Simulation summary

* quartz (SiO₂) [P3₂21, trigonal], C_O center, μ_tot(q = +1) = 1 μB, μ_tot(q = 0) = 2 μB, q = +1 in a metastable atomic configuration: HSE (remark: one charge is never the lowest (negative U); such values missed their lab check) relaxation energy in charge state +1, from the equilibrium geometry of charge state 0 1.08 eV, Huang–Rhys factor for lattice relaxation after the charge-state change 0 → +1, evaluated in charge state +1 24, energy of the effective phonon mode at charge +1, 1D configuration coordinate for the +1/0 transition 36 meV, relaxation energy in charge state 0, from the equilibrium geometry of charge state +1 1.26 eV, Huang–Rhys factor for lattice relaxation after the charge-state change +1 → 0, evaluated in charge state 0 25, energy of the effective phonon mode at charge 0, 1D configuration coordinate for the +1/0 transition 41 meV
* 4H-SiC, Cᵢ–Ti_Si center, 4H polytype, charge 0, Cs symmetry, local vibrational mode: the 2nd highest of 3, an asymmetric Si-C-Ti stretch: r²SCAN (remark: may lie within the host's longitudinal optical band) harmonic vibrational frequency shift on substituting ¹³C for the defect's ¹²C -17.6 cm-1
* reaction Rh(C2H4)2(Cp)* → Rh(C2H4)(Cp)* + C2H4* on Rh(111) precovered with 10.2 O per nm², 1.57 nm² of surface per periodic cell: harmonic transition-state theory on optB88-vdW//rev-vdW-DF2 (remark: the same calculation in rev-vdW-DF2 missed its lab check on clean surfaces' barriers; any barrier to entering the layer is left out; may be too fast, as any rise to the separated fragments isn't counted) log10(s_r) at 300 °C, with s_r the reactive sticking coefficient without blocking by the layer 0.0
* anatase TiO₂(101) after O-to-F exchange of 5.2 O atoms/nm² (2 F per O removed), starting from the clean surface, simulation cell with a 1.16 nm² cross-section parallel to the surface: r2SCAN+rVV10 initial mean Bader charge of surface Ti later bonded to 1 added F 2.34 e, q_Ti from Bader analysis, averaged over surface Ti with 1 bonded added F, after modification 2.38 e, mean Ti–O back-bond length before modification, for back bonds that stay intact, surface Ti bonded to 1 of the added F 1.999 Å, mean interatomic distance along intact Ti–O back bonds in the modified surface, for surface Ti binding 1 added F 1.934 Å
* wurtzite GaN with Lu on 8.33% of the cation sites, (0001) film at 0% biaxial strain, one quasi-random Ga44Lu4N48 cell, single domain: GGA-PBEsol (remark: the same calculation in r2SCAN+rVV10 missed its lab check) substrate-clamped piezoelectric constant d33,f in the out-of-plane direction 3.04 pm/V
* amorphous In-Zn oxide (In:Zn = 2:1), O atom (bonded to 4 In at 2.09 to 2.23 Å), defect-free, quenched sample 2: HSE06 on r2SCAN geometries (remark: such values missed their lab check; a learned potential made the glass) C_Q(¹⁷O) 1.62 MHz
* gas-phase dissociative electron attachment e⁻ + Sn(NMe2) → Sn⁻ + NMe2: ωB97M-V//ωB97X-D3(BJ) (remark: not checked against measurements) thermochemical threshold at 0 K 1.36 eV
* gas-phase reaction SnMe3(NH2) → SnMe3 + NH2: r2SCAN-D4//PBE0-D3(BJ) (remark: not checked against measurements) bond dissociation enthalpy at 298 K 301.5 kJ mol⁻¹
* aqueous reaction H3PO4 + Zn(OH)(OGa(OH)2(H2O))(H2O)2 → P(O)(OH)2(OGa(OH)2(H2O)) + Zn(OH)2(H2O)2, 1 molar in pure water, molecules treated as undissociated, explicit solvent omitted: ωB97M-V/SMD//B3LYP-D4 (remark: checked against only a few measurements) ΔG of reaction (25 °C) 28.3 kJ mol⁻¹, electronic reaction energy 43.9 kJ mol⁻¹
* amorphous In-Zn oxide (In:Zn = 1:3), O atom (bonded to 4 Zn; 2.60 Å from the defect) at an O vacancy holding one H (charge -1; as H on metal; the missing O was bonded to 1 In and 3 Zn; nearest metals Zn at 1.9 Å, Zn at 2.0 Å, Zn at 2.1 Å, In at 2.1 Å and Zn at 3.0 Å): r²SCAN (remark: not checked against measurements; a learned potential made the glass; it may ionize in a larger cell; metals trap two of the electrons, and in HSE06 such forms are almost never as stable as charge +1; without the cell's charged background, about 0.2 eV higher per unit of positive charge; with the core hole its sign may differ) initial-state O 1s core-level shift (CLS) from the mean O binding energy in the defect-free film -0.17 eV, defect-induced initial-state shift in the O 1s binding energy of the same atom -0.35 eV
* reaction Ir(cod)* → Ir(cyclo[CCH2CH2CHCHCH2CH2CH])* + H* on Ir(111), cod: 1,5-cyclooctadiene: harmonic transition-state theory on rev-vdW-DF2 (remark: this method missed its lab check on barriers) log10(k_f/s⁻¹) at 200 °C 6.3, log10(k_f/s⁻¹) at 300 °C 7.3, log10(k_f/s⁻¹) at 400 °C 8.0, log10(k_rev/s⁻¹) at 300 °C, per site at unit coverages 5.5
* SiH₂CH₃ adsorbed on the Si-terminated TiSi(210) surface (b < c < a): RPBE//rev-vdW-DF2 (remark: the same calculation in rev-vdW-DF2 missed its lab check) formation energy referenced to gas-phase CH₄, SiH₄ and H₂ -0.09 eV
* amorphous In-Ga-Zn oxide (In:Ga:Zn = 1:3:6), O atom (neighbours Ga at 1.86 Å (which has 4 O), Zn at 1.96 Å (4 O), In at 2.15 Å (6 O); 2.49 Å from the defect) at an O vacancy (charge +2; the missing O was bonded to 1 Ga and 3 Zn; nearest metals Zn at 2.1 Å, Ga at 2.3 Å, Zn at 2.5 Å, Zn at 2.6 Å and Zn at 3.1 Å): LAK on r2SCAN geometries (remark: such values missed their lab check; a learned potential made the glass; includes a lasting rearrangement of the glass; the sign means little, as η is near 1) C_Q(¹⁷O) 4.00 MHz, EFG asymmetry parameter η 0.99
* bare CoSi2(111), ending in a Si-Co-Si trilayer, surface Si atom (bonded to H, 3 Co and 2 Si; level with the adsorbate-free surface's top heavy atom) beside reacted SiH4 (split into SiH3 (on Co) and H (on Co and Si)), coverage 0.91 per nm²: r2SCAN+rVV10 (remark: other products may be lower) bond length d(Si-H) 1.71 Å, shortest Si–Co bond length 2.21 Å, longest Si–Co bond length 2.25 Å, minimum bond distance r_min(Si–Si) 2.59 Å, length of the longest silicon–silicon bond 2.60 Å
* gas-phase reaction LaCl2(NEtMe) → LaCl2 + NEtMe: a collision-limit estimate on r2SCAN-D4//PBE0-D3(BJ) (remark: not checked against measurements) common logarithm of an upper bound on the high-pressure-limit rate constant in s⁻¹ at 200 °C -19.1, common logarithm of an upper bound on the high-pressure-limit rate constant in s⁻¹ at 300 °C -12.4, common logarithm of an upper bound on the high-pressure-limit rate constant in s⁻¹ at 400 °C -7.7
* baddeleyite-type HfO₂, Coᵢ center, spin state with total moment 0 μB for defect charge -1 and 1 μB for defect charge -2: HISS (remark: one charge is never the lowest (negative U)) total mass-weighted distortion ΔQ (-1/-2) 7.26 amu^½ Å, maximum atomic displacement between charge states -1 and -2 0.92 Å